Computed values

Calculations on a Ga atom (bonded to 4 O; to 6 O without the defect; 2.04 Å from the defect) at an O vacancy (charge +2; the missing O was bonded to 2 In and 1 Ga; nearest metals Ga at 2.0 Å, In at 2.5 Å, In at 3.0 Å, In at 3.2 Å and Ga at 3.4 Å) in a-InGaO (In:Ga = 3:1) with HSE06 on r2SCAN geometries (remark: such values missed their lab check; a learned potential made the glass; includes a lasting rearrangement of the glass; the sign means little, as η is near 1) yield a ⁷¹Ga quadrupolar coupling constant C_Q of -19.5 MHz. With hybrid DFT (HSE06), we obtain for a substitutional magnesium impurity neighboring a substitutional sulfur impurity in C (Fd-3m) (charge +1, spin 1/2, about C3v symmetry, nucleus: C with 4 C at 1.51 to 1.55 Å, 2.31 Å from the atom with the most spin, mean of 6 alike) an A_iso(¹³C) of 8.23 MHz, a b(¹³C) (where A∥ = a + 2b) of 1.39 MHz, a ∫(ρ↑ − ρ↓) dV over the atom's Voronoi cell of 0.010 electrons, an atomic s spin population ρs (PAW sphere) of 0.001 electrons and a p-projected spin magnetization within the atom's PAW sphere of 0.007 electrons. Calculations on SiH3SiHSiH3 on Ni/Si-terminated NiSi(111) with 7.8 preadsorbed Ni atoms/nm² (1.16 nm² of surface per periodic cell) with RPBE//rev-vdW-DF2 (remark: the same calculation in rev-vdW-DF2 missed its lab check on clean surfaces; an adsorbed state may be short-lived) yield a formation energy referenced to gas-phase SiH4 and H2 of -1.95 eV and a weakening of adsorption relative to the clean surface (positive if weaker) of -1.64 eV. With rev-vdW-DF2, we obtain for a bilayer of GaSe-type GaInSe2 (Se-In-Ga-Se from the bottom) on GaSe-type GaInSe2 (Se-Ga-In-Se from the bottom) in AbbA BccB stacking (anion positions in capital letters, lowest atomic plane first) (remark: not checked against measurements) an E_VBM − E_vac (top side) of -5.684 eV and a conduction band edge with respect to the vacuum level above the slab of -4.727 eV. Calculations on the aqueous reaction HF + SiF3(AsH2) → SiF4 + AsH3 (undissociated molecules at 1 mol/L in pure water, no explicit solvent) with DLPNO-CCSD(T)/CBS//B3LYP-D4 plus ωB97M-V/SMD solvation (remark: checked against only a few measurements; the continuum hydrates HF too weakly) yield a G(products) − G(reactants) at 25 °C of -96.9 kJ/mol. Calculations on heavily Br-doped ZnO (P6₃mc) at a doping level of 5.9×10²⁰ cm⁻³ (1.39% of O replaced) (periodic neutral impurities, r2SCAN lattice of the undoped host, spin-orbit coupling neglected) with LAK on r2SCAN geometries (remark: not checked against measurements) yield a Fermi level relative to the conduction band minimum of the undoped host at the same electron concentration with a jellium background of 0.836 eV. With hybrid DFT (HSE06), we obtain for sulfur substituting for oxygen neighboring sodium at an interstitial site in low quartz (SiO2) (charge 0, spin 1/2, about C1 symmetry, nucleus: Na with 5 O at 2.17 to 2.59 Å and 1 S at 2.69 Å, part of the defect, 2.85 Å from the atom with the most spin) a sodium-23 electric quadrupole coupling constant eQV_zz/h of -5.14 MHz, an EFG asymmetry (Vxx − Vyy)/Vzz of 0.64, a ∫(ρ↑ − ρ↓) dV over the atom's Voronoi cell of 0.002 electrons and an atomic s spin population ρs (PAW sphere) of 0.001 electrons. With ωB97X-D3(BJ), we obtain for the product complex of the gas-phase protolysis TaH2Cp2Cl + HCl → TaHCp2Cl2 + H2 (2S+1 = 1) a molar entropy at 298 K and 1 bar referenced to the isolated reactants of -106.0 J/(mol K) and a Σq_Hirshfeld (atoms of reactant 1) of 0.30 e.